Relaxed structures from a DFT study of S on C's site at the C core of the 30° Shockley partial in SiC (F-43m)

They can include metastable forms and reference structures, such as a clean host or a free molecule. Learned potentials proposed many of the starting structures, and made any amorphous part.

The defect in the dipole's cell (C287SSi288, charge +2), relaxed in r2SCAN:
576
Lattice="16.4965 -15.1155 0.7512 15.6266 15.1155 -0.6638 0 0 12.3218" pbc="T T T"
C 9.618 7.246 -0.268
Si 20.344 5.342 -0.167
C 20.323 7.223 -0.173
Si 11.419 7.866 -0.186
Si 22.093 7.851 -0.23
C 11.427 9.753 -0.167
C 16.858 2.196 -0.053
Si 13.296 2.827 -0.087
Si 18.622 2.829 -0.079
C 13.232 4.712 -0.139
C 18.575 4.712 -0.124
Si 15.015 5.338 -0.12
C 14.99 7.223 -0.131
Si 16.77 7.845 -0.129
C 16.769 9.732 -0.105
Si 18.543 10.345 -0.124
Si 13.222 10.373 -0.107
C 18.556 12.234 -0.073
Si 11.68 0.297 0.043
Si 16.94 0.311 0.032
C 13.268 12.263 -0.038
Si 15.062 12.896 -0.02
C 9.978 -0.362 0.114
Si 9.998 -2.261 0.23
Si 20.633 -2.186 0.18
C 22.52 -5.334 0.32
C 24.321 -2.761 0.334
Si 8.257 -4.83 0.368
Si 24.315 -4.678 0.389
C 8.279 -3.005 0.366
C 6.465 -5.395 0.451
Si 4.687 -2.288 0.561
Si 26.148 -2.173 0.653
C 4.716 -0.372 0.665
Si 3.029 0.302 0.744
C 31.681 -0.322 0.841
Si 29.922 0.317 0.894
C 3.215 2.209 0.927
C 26.303 -0.286 0.953
Si 26.521 2.893 1.135
C 5.092 4.745 1.074
C 7.372 -0.496 1.248
Si 4.93 2.913 1.202
C 26.544 4.765 1.168
Si 6.918 5.339 1.215
Si 8.715 7.884 1.248
C 24.751 2.346 1.256
C 10.542 4.71 1.338
Si 22.996 5.384 1.285
C 22.985 7.253 1.294
C 8.839 2.157 1.362
Si 10.631 2.822 1.413
Si 21.274 2.843 1.401
C 15.909 4.71 1.429
C 21.237 4.726 1.364
Si 12.336 5.344 1.387
Si 17.684 5.337 1.417
C 12.311 7.23 1.368
C 17.66 7.221 1.407
Si 19.435 7.843 1.378
Si 14.1 7.854 1.407
C 14.107 9.743 1.432
C 19.431 9.727 1.397
Si 15.891 10.365 1.447
C 23.088 -0.311 1.491
C 14.189 2.195 1.478
C 19.518 2.204 1.466
Si 15.962 2.825 1.476
C 15.93 12.258 1.508
Si 17.71 12.885 1.498
C 12.528 -0.325 1.621
C 17.846 -0.318 1.584
Si 9.021 0.257 1.576
Si 14.288 0.309 1.585
Si 19.602 0.32 1.551
Si 24.726 0.528 1.591
C 14.398 -12.903 1.691
Si 16.173 -12.27 1.671
C 16.228 -10.382 1.73
Si 18.005 -9.747 1.745
Si 16.219 -4.717 1.739
C 16.173 -2.833 1.689
Si 12.615 -2.213 1.708
Si 17.943 -2.201 1.685
Si 12.687 -9.737 1.778
C 12.69 -7.856 1.796
C 18.03 -7.862 1.765
Si 14.462 -7.23 1.765
Si 19.813 -7.229 1.801
C 14.446 -5.347 1.752
C 19.81 -5.345 1.781
Si 10.89 -4.739 1.816
Si 21.597 -4.708 1.831
C 10.858 -2.853 1.782
C 21.557 -2.823 1.765
Si 7.362 -2.314 1.841
Si 23.334 -2.158 1.786
C 23.417 -7.882 1.924
Si 9.137 -7.254 1.896
C 9.127 -5.384 1.91
C 25.221 -5.328 1.967
Si 5.579 -4.78 2.009
C 5.593 -2.902 2.039
Si 27.028 -4.723 2.114
Si 5.795 0.256 2.111
C 27.065 -2.833 2.188
Si 28.881 -2.216 2.262
C 2.183 -0.329 2.274
Si 0.43 0.311 2.326
C 29.028 -0.322 2.413
Si 27.293 0.323 2.502
C 5.991 2.153 2.527
C 27.376 2.224 2.644
Si 25.66 5.383 2.731
Si 7.834 2.764 2.811
Si 23.89 2.946 2.824
C 7.819 4.67 2.777
C 23.877 4.798 2.814
C 9.611 7.231 2.812
C 22.165 2.223 2.941
C 13.228 4.708 2.944
Si 9.622 5.331 2.852
Si 20.346 5.345 2.913
C 14.991 7.224 2.949
C 20.326 7.227 2.907
Si 11.411 7.859 2.895
Si 22.097 7.86 2.851
C 11.421 9.752 2.914
Si 22.224 0.331 3.041
C 11.504 2.184 2.983
C 16.861 2.197 3.027
Si 13.288 2.822 3.001
Si 18.624 2.83 3.001
C 18.577 4.714 2.956
Si 15.013 5.337 2.962
Si 16.773 7.849 2.952
C 16.778 9.739 2.975
Si 13.217 10.372 2.975
Si 18.558 10.359 2.956
C 13.257 12.263 3.046
C 18.599 12.256 3.004
C 15.193 -0.321 3.13
C 20.487 -0.311 3.119
Si 11.598 0.299 3.138
Si 16.949 0.312 3.111
Si 15.051 12.894 3.063
C 17.044 -12.906 3.203
Si 18.816 -12.268 3.235
C 13.512 -2.84 3.246
C 18.854 -2.831 3.249
Si 15.274 -2.206 3.217
C 9.794 -0.342 3.217
Si 13.522 -12.265 3.251
C 13.565 -10.376 3.302
C 18.899 -10.379 3.287
Si 15.339 -9.746 3.281
C 15.353 -7.86 3.301
Si 11.802 -7.237 3.349
Si 17.13 -7.229 3.302
C 11.787 -5.358 3.341
C 17.12 -5.345 3.288
Si 13.553 -4.724 3.294
Si 18.899 -4.715 3.305
Si 9.949 -2.225 3.315
Si 20.629 -2.193 3.265
Si 20.683 -9.728 3.365
C 10.033 -7.868 3.409
C 20.718 -7.85 3.36
Si 22.517 -7.227 3.438
C 22.522 -5.327 3.4
C 24.331 -2.75 3.411
C 6.458 -5.379 3.533
Si 8.22 -4.744 3.452
Si 24.319 -4.672 3.469
C 8.181 -2.818 3.45
Si 4.763 -2.254 3.623
Si 26.178 -2.184 3.731
C 4.945 -0.353 3.704
Si 3.138 0.298 3.803
C 31.65 -0.324 3.927
C 26.419 -0.319 4.045
Si 29.899 0.317 3.986
Si 24.773 0.527 3.956
C 3.255 2.198 3.987
Si 5.062 2.817 4.079
C 5.102 4.714 4.136
Si 26.534 2.901 4.221
C 26.55 4.769 4.25
C 24.78 2.341 4.342
Si 6.907 5.33 4.277
Si 8.711 7.879 4.325
C 8.754 2.128 4.424
C 10.523 4.693 4.417
C 21.236 4.727 4.445
Si 22.994 5.387 4.372
C 12.305 7.222 4.447
C 22.984 7.254 4.374
C 19.515 2.204 4.546
Si 10.566 2.8 4.482
Si 21.27 2.844 4.484
C 15.909 4.71 4.509
Si 12.321 5.332 4.467
Si 17.683 5.336 4.497
C 17.66 7.221 4.488
Si 14.096 7.85 4.486
Si 19.434 7.843 4.459
C 14.106 9.74 4.511
C 19.429 9.725 4.481
Si 15.892 10.365 4.525
C 23.197 -0.274 4.596
Si 14.291 0.308 4.647
Si 19.591 0.32 4.641
C 14.191 2.194 4.556
Si 15.963 2.825 4.556
C 15.933 12.257 4.581
Si 17.716 12.889 4.564
C 12.535 -0.328 4.67
C 17.838 -0.318 4.669
C 14.387 -12.903 4.773
Si 16.163 -12.268 4.755
C 16.223 -10.379 4.811
Si 18.002 -9.742 4.827
C 18.028 -7.856 4.846
Si 14.462 -7.229 4.847
C 14.446 -5.346 4.835
Si 16.218 -4.717 4.821
C 10.857 -2.858 4.836
C 16.172 -2.833 4.772
C 21.574 -2.808 4.845
Si 12.614 -2.215 4.774
Si 17.941 -2.201 4.767
Si 8.932 0.257 4.824
Si 12.69 -9.734 4.86
C 12.691 -7.854 4.879
Si 19.813 -7.221 4.886
C 19.813 -5.336 4.863
Si 10.891 -4.741 4.882
Si 21.603 -4.699 4.912
Si 23.363 -2.139 4.874
C 23.416 -7.883 5.002
Si 9.137 -7.254 4.956
C 9.127 -5.384 4.953
C 25.219 -5.33 5.047
Si 5.574 -4.778 5.098
C 5.577 -2.905 5.145
Si 7.338 -2.303 5.099
Si 27.025 -4.725 5.199
C 27.059 -2.835 5.282
C 2.196 -0.326 5.314
Si 28.873 -2.21 5.35
Si 0.44 0.313 5.378
Si 5.72 0.281 5.357
C 29.003 -0.317 5.516
Si 27.246 0.336 5.603
C 5.96 2.173 5.601
C 7.34 -0.491 5.677
C 27.374 2.229 5.731
Si 25.655 5.385 5.81
Si 7.804 2.764 5.878
Si 23.896 2.905 5.893
C 7.808 4.673 5.854
C 23.881 4.777 5.889
Si 9.611 5.327 5.927
C 9.609 7.229 5.891
Si 22.094 7.852 5.93
C 11.503 2.184 6.05
C 22.162 2.224 6.016
C 13.227 4.71 6.022
C 18.576 4.712 6.037
Si 15.011 5.336 6.041
Si 20.344 5.342 5.993
C 14.989 7.222 6.029
C 20.324 7.222 5.987
Si 16.769 7.846 6.032
Si 11.409 7.855 5.974
C 11.424 9.747 5.994
Si 18.547 10.353 6.034
Si 22.258 0.343 6.104
C 16.859 2.196 6.108
Si 13.282 2.825 6.073
Si 18.623 2.829 6.082
C 16.771 9.734 6.056
Si 13.219 10.37 6.053
C 18.566 12.243 6.085
C 13.265 12.26 6.122
Si 15.06 12.894 6.139
C 15.177 -0.32 6.212
C 20.504 -0.304 6.183
Si 11.673 0.298 6.204
Si 16.94 0.311 6.193
C 17.055 -12.905 6.272
Si 13.518 -12.265 6.335
Si 18.842 -12.271 6.283
C 13.502 -2.836 6.327
C 18.857 -2.827 6.328
Si 15.268 -2.205 6.298
Si 20.633 -2.185 6.341
C 9.975 -0.362 6.276
C 13.564 -10.376 6.384
C 18.901 -10.382 6.357
Si 20.692 -9.754 6.415
Si 15.337 -9.745 6.361
C 15.353 -7.86 6.382
C 20.719 -7.863 6.435
Si 11.797 -7.233 6.43
Si 17.129 -7.227 6.382
C 11.777 -5.351 6.422
C 17.121 -5.343 6.368
Si 13.548 -4.721 6.375
Si 18.9 -4.71 6.385
Si 9.992 -2.256 6.389
C 10.024 -7.855 6.489
Si 22.514 -7.233 6.513
C 22.519 -5.331 6.481
Si 8.255 -4.822 6.524
Si 24.315 -4.678 6.55
C 8.274 -2.997 6.518
C 24.321 -2.761 6.495
C 6.465 -5.397 6.609
Si 4.701 -2.247 6.698
Si 26.148 -2.173 6.814
C 4.727 -0.342 6.805
Si 3.038 0.312 6.893
C 31.678 -0.324 6.999
C 26.303 -0.287 7.115
Si 29.92 0.316 7.054
C 3.228 2.209 7.066
Si 5.043 2.827 7.097
C 5.094 4.717 7.216
Si 26.52 2.893 7.297
C 26.544 4.765 7.329
Si 6.904 5.329 7.348
C 7.368 -0.504 7.416
C 24.751 2.346 7.417
Si 22.996 5.384 7.446
Si 8.711 7.878 7.404
C 8.787 2.144 7.487
Si 10.577 2.812 7.548
C 10.529 4.701 7.493
C 21.238 4.726 7.525
Si 12.323 5.336 7.544
C 12.306 7.224 7.528
C 22.985 7.253 7.454
Si 19.434 7.842 7.537
C 14.188 2.194 7.634
C 19.518 2.204 7.627
Si 15.96 2.824 7.635
Si 21.274 2.843 7.562
C 15.907 4.709 7.588
Si 17.683 5.336 7.577
C 17.659 7.22 7.567
Si 14.096 7.85 7.566
C 14.105 9.74 7.593
C 19.43 9.725 7.556
Si 15.89 10.364 7.606
Si 17.709 12.883 7.648
C 17.846 -0.318 7.745
C 23.088 -0.311 7.652
Si 9.004 0.264 7.731
Si 14.286 0.308 7.745
Si 19.602 0.32 7.713
C 15.928 12.257 7.667
Si 16.168 -12.27 7.825
C 16.173 -2.833 7.85
Si 17.943 -2.201 7.846
C 12.527 -0.326 7.78
Si 24.726 0.528 7.752
C 14.394 -12.903 7.851
C 16.225 -10.381 7.89
Si 12.686 -9.737 7.939
Si 18.003 -9.745 7.897
C 18.028 -7.86 7.925
Si 14.461 -7.23 7.926
C 14.446 -5.347 7.914
C 19.809 -5.341 7.942
Si 16.218 -4.717 7.9
C 10.856 -2.853 7.94
C 21.557 -2.822 7.926
Si 12.614 -2.213 7.867
Si 23.334 -2.157 7.947
C 12.69 -7.856 7.957
Si 19.811 -7.225 7.957
Si 10.89 -4.739 7.976
Si 21.597 -4.707 7.991
Si 7.36 -2.314 7.996
C 23.415 -7.884 8.083
Si 9.137 -7.253 8.055
C 9.126 -5.383 8.066
C 25.22 -5.331 8.127
Si 5.577 -4.781 8.161
C 5.59 -2.905 8.184
Si 5.794 0.255 8.243
Si 27.027 -4.725 8.273
C 27.065 -2.834 8.349
Si 28.881 -2.217 8.422
C 2.178 -0.331 8.426
Si 0.426 0.31 8.479
C 29.028 -0.323 8.574
C 5.983 2.147 8.635
Si 27.293 0.323 8.663
C 27.377 2.224 8.806
Si 7.829 2.763 8.939
C 7.816 4.667 8.93
Si 25.66 5.383 8.892
Si 23.89 2.946 8.986
C 23.877 4.798 8.975
Si 9.621 5.329 9.004
C 9.61 7.229 8.972
Si 22.096 7.859 9.01
C 11.5 2.182 9.124
C 22.165 2.223 9.102
C 13.227 4.707 9.101
C 18.577 4.714 9.116
Si 15.012 5.335 9.12
Si 20.346 5.344 9.073
C 14.99 7.222 9.109
C 20.325 7.227 9.067
Si 16.771 7.846 9.112
Si 11.41 7.858 9.054
C 16.775 9.735 9.135
C 11.421 9.751 9.075
Si 13.216 10.371 9.135
Si 18.553 10.35 9.113
Si 22.224 0.331 9.202
C 16.86 2.197 9.186
Si 13.285 2.82 9.151
Si 18.624 2.829 9.161
C 18.59 12.246 9.161
C 13.258 12.263 9.206
Si 15.051 12.894 9.222
Si 18.813 -12.267 9.342
C 15.193 -0.321 9.29
C 20.487 -0.311 9.281
Si 11.596 0.298 9.294
Si 16.949 0.312 9.272
C 17.042 -12.906 9.355
Si 13.523 -12.265 9.412
C 18.897 -10.38 9.439
Si 15.339 -9.746 9.44
C 17.119 -5.345 9.449
C 13.512 -2.84 9.406
C 18.854 -2.831 9.411
Si 15.274 -2.206 9.378
Si 20.629 -2.192 9.426
C 9.791 -0.343 9.375
C 13.565 -10.376 9.464
Si 20.68 -9.728 9.475
C 15.353 -7.86 9.462
C 20.717 -7.852 9.513
Si 11.801 -7.237 9.51
Si 17.13 -7.229 9.462
C 11.786 -5.358 9.501
Si 13.553 -4.724 9.455
Si 18.899 -4.714 9.466
Si 9.951 -2.226 9.472
C 10.032 -7.867 9.569
Si 22.516 -7.23 9.591
C 22.522 -5.329 9.561
Si 8.222 -4.751 9.608
Si 24.319 -4.674 9.628
C 8.184 -2.827 9.606
C 24.331 -2.75 9.572
C 6.456 -5.378 9.691
Si 4.75 -2.297 9.755
C 4.914 -0.393 9.828
Si 26.178 -2.185 9.891
Si 3.114 0.285 9.948
Si 4.932 2.894 9.975
C 31.652 -0.324 10.087
Si 29.899 0.317 10.146
Si 24.773 0.526 10.117
C 3.225 2.192 10.127
C 26.419 -0.319 10.207
C 5.093 4.724 10.279
Si 26.535 2.901 10.382
C 26.55 4.77 10.411
Si 6.916 5.33 10.418
C 24.781 2.34 10.503
Si 22.994 5.387 10.533
C 22.983 7.255 10.535
Si 8.714 7.881 10.482
C 8.792 2.132 10.586
Si 10.61 2.804 10.628
Si 21.27 2.844 10.645
C 10.532 4.698 10.577
C 21.235 4.727 10.606
Si 12.331 5.337 10.625
C 12.308 7.226 10.607
C 17.659 7.22 10.648
Si 19.434 7.84 10.619
Si 14.099 7.851 10.646
C 19.427 9.724 10.641
C 14.191 2.195 10.713
C 19.514 2.204 10.707
Si 15.963 2.825 10.714
C 15.909 4.71 10.668
Si 17.684 5.336 10.657
C 14.107 9.741 10.671
Si 15.892 10.364 10.685
C 15.933 12.258 10.741
Si 17.714 12.883 10.724
C 12.535 -0.328 10.829
C 17.838 -0.318 10.83
C 23.197 -0.274 10.758
Si 14.291 0.308 10.807
Si 19.591 0.32 10.802
C 14.391 -12.903 10.934
Si 16.168 -12.268 10.911
C 16.172 -2.834 10.933
Si 12.615 -2.215 10.934
Si 17.94 -2.201 10.928
C 16.225 -10.38 10.971
Si 12.69 -9.734 11.021
Si 18.003 -9.744 10.98
C 12.691 -7.854 11.04
C 18.03 -7.859 11.006
Si 14.463 -7.229 11.008
Si 19.814 -7.225 11.042
C 14.446 -5.346 10.997
C 19.814 -5.34 11.024
Si 10.891 -4.742 11.043
Si 16.218 -4.717 10.982
C 10.857 -2.858 10.996
C 21.574 -2.81 11.006
Si 23.363 -2.139 11.034
Si 8.948 0.249 10.979
Si 9.137 -7.256 11.117
C 9.126 -5.386 11.114
Si 21.603 -4.701 11.072
C 23.416 -7.888 11.163
C 25.218 -5.33 11.208
Si 5.573 -4.787 11.259
C 5.576 -2.903 11.303
Si 7.36 -2.343 11.254
Si 27.026 -4.724 11.359
C 27.06 -2.834 11.442
Si 28.874 -2.21 11.511
C 2.198 -0.323 11.476
Si 5.666 -0.033 11.472
Si 0.436 0.313 11.54
C 29.004 -0.316 11.678
C 7.359 -0.518 11.834
Si 27.247 0.336 11.764
S 5.988 2.158 11.765
C 27.376 2.229 11.892
C 7.835 4.702 12.026
Si 25.655 5.385 11.972
Si 8.115 2.869 12.103
Si 23.896 2.904 12.054
C 23.881 4.777 12.05
Si 9.652 5.362 12.091
C 11.517 2.188 12.215
C 22.161 2.224 12.177
C 20.503 -0.305 12.344
Si 22.258 0.343 12.265
C 17.061 -12.906 12.435
Si 18.839 -12.264 12.448
C 15.176 -0.32 12.373
Si 13.521 -12.266 12.496
C 13.566 -10.376 12.545
C 18.902 -10.384 12.518
Si 15.339 -9.747 12.522
C 15.354 -7.861 12.543
Si 17.131 -7.23 12.543
C 17.121 -5.345 12.529
Si 13.548 -4.721 12.536
Si 18.901 -4.713 12.546
C 13.501 -2.836 12.488
C 18.857 -2.829 12.489
Si 15.268 -2.205 12.459
Si 20.682 -9.753 12.575
C 20.721 -7.869 12.595
Si 11.797 -7.233 12.591
C 11.777 -5.351 12.583
C 10.024 -7.855 12.651
Si 22.515 -7.235 12.675
